First-principles data

| Formula | Space group | Case | Theory | Remark | Result |
|---|---|---|---|---|---|
| In3AlAs4 | No. 8 | neutral In vacancy (site 2 of 6), 48-atom cell | r2SCAN | doubtful: the moment doesn't fit the electron count, so bands are partly filled on this k-mesh | theoretical E_LUMO − E_HOMO 0.000 eV |
| KFeMo2O8 (10-10) | No. 164 | 9.8 Å film | r²SCAN+rVV10 | - | IP 5.87 eV |
| FeSi-type RuSi | No. 198 | Se-for-Si substitution, 1 in 16 | r2SCAN | - | lattice parameter along the a axis 4.728 Å; avg. dopant–NN distance (13 neighbors) 2.780 Å; relative variation of the volume per atom 1.467 % |
| Hf3InP | No. 63 | - | HSEsol | - | V/N 20.3 Å³/atom |
| KTlO2 | No. 166 | Cd-for-Tl substitution, 1 in 13 | r2SCAN | - | lattice parameter along the a axis 3.445 Å; length of lattice vector c 18.29 Å; avg. dopant–NN distance (6 neighbors) 2.320 Å; relative variation of the volume per atom -0.256 % |
| La2IrRh3Ga4 | No. 115 | neutral interstitial N, 30-atom cell | HISS | - | average DOS within approximately ±0.4 eV of the Fermi level 0.332 states/eV per atom |
| CoNi3Cu10 | No. 5 | - | MACE-MPA-0 (machine-learned potential) | - | bulk modulus 144 GPa |
| Sn2SSe | No. 26 | nanosheet, 2 layers | HSE06@PBE | doubtful | electron affinity χ 3.34 eV |
| LiFeAl2O6 | No. 12 | Co-for-Fe substitution, 1 in 5 | r²SCAN+rVV10 | not the ground state; doubtful: the cell isn't fully relaxed | M_tot per cell 14 Bohr magnetons; highest spin moment of any atom 2.554 Bohr magnetons |
| V6GeSb | Pm-3 | neutral Ge vacancy, 32-atom cell | r2SCAN | - | average outward movement of the atoms coordinating the defect site 0.024 Å; largest atomic shift in the host crystal 0.025 Å |
| Ni3Co2Pt | Pm | - | PET-OMat-S (machine-learned potential) | - | bulk modulus 189 GPa |
| Sc4Mo4B3C3 | No. 2 | - | PET-OMAD-S (machine-learned potential) | - | V/N 13.2 Å³/atom |